Calculated properties

Formula  Symmetry  Case  Theory  Remark  Result
Sc3RuGa3Ge2  P31m  neutral Sc interstitial, 54-atom cell  HSE  -  average DOS within approximately ±0.4 eV of the Fermi level 0.236 states/eV per atom
YSc4Pd5  P4/mmm  Au(Pd) defect (site 2 of 3), 1 in every 20 substituted  r2SCAN+SOC  -  average DOS within approximately ±0.4 eV of the Fermi level 0.613 states/eV per atom
Pt2In3  P-3m1  -  r2SCAN+SOC  -  average DOS within approximately ±0.4 eV of the Fermi level 0.218 states/eV per atom
Y3AlO  Pm-3m  V(O)^× defect, 40-atom simulation cell  HSE  -  average DOS within approximately ±0.4 eV of the Fermi level 0.545 states/eV per atom
Mg4Pt5Cu  P4/mmm  -  r²SCAN  doubtful  average DOS within approximately ±0.4 eV of the Fermi level 0.254 states/eV per atom
α-MoB2  P6/mmm  Y substituting for Mo, 1 in 8  LDA  -  average DOS within approximately ±0.4 eV of the Fermi level 0.444 states/eV per atom
ScCoP  Pnma  V(Co)^× defect, 24-atom simulation cell  HSE  -  average DOS within approximately ±0.4 eV of the Fermi level 0.153 states/eV per atom; spin polarization ratio near the Fermi energy -54.14 %; net spin magnetisation per cell 6.85 Bohr magnetons; largest local magnetic moment (spin contribution) 1.387 Bohr magnetons
Ta8RuAlC6  P-6m2  Sc(Ta) defect (site 2 of 4), 3.12% Sc doping  HSE  -  average DOS within approximately ±0.4 eV of the Fermi level 0.269 states/eV per atom
Y2Cu3GaGe4  C222  Ag(Cu) defect (4-fold site), 1 in every 9 substituted  HSE  -  average DOS within approximately ±0.4 eV of the Fermi level 0.159 states/eV per atom
HfZrTi2As2  I4mm  -  GGA-PBEsol  -  average DOS within approximately ±0.4 eV of the Fermi level 0.574 states/eV per atom
Nb5Te4  I4/m  -  GGA-PBEsol  -  average DOS within approximately ±0.4 eV of the Fermi level 0.619 states/eV per atom
Ti2NbSn  Ama2  neutral Sn-on-Ti antisite (site 2 of 2), 32-atom cell  r2SCAN+SOC  -  average DOS within approximately ±0.4 eV of the Fermi level 1.111 states/eV per atom
SrCa3Pt  Pm-3m  -  v2-sregTM  -  average DOS within approximately ±0.4 eV of the Fermi level 0.683 states/eV per atom
TaIrSi  Pnma  V(Si)^× defect, 24-atom simulation cell  r2SCAN+D3(BJ)-ATM  -  average DOS within approximately ±0.4 eV of the Fermi level 0.462 states/eV per atom
LaRh2  P6_3/mmc  -  r2SCAN+SOC  -  average DOS within approximately ±0.4 eV of the Fermi level 0.690 states/eV per atom
LaY2Mn4Sn4  Immm  -  GGA-PBEsol  -  average DOS within approximately ±0.4 eV of the Fermi level 0.965 states/eV per atom; spin polarization ratio near the Fermi energy -47.44 %; polycrystalline shear modulus in the Voigt-Reuss-Hill approximation 40.52 GPa; polycrystalline Young's modulus (Hill) 102.2 GPa; largest normal-mode wavenumber at the simulation cell's Brillouin-zone center 226.3 cm-1; largest local magnetic moment (spin contribution) 3.175 Bohr magnetons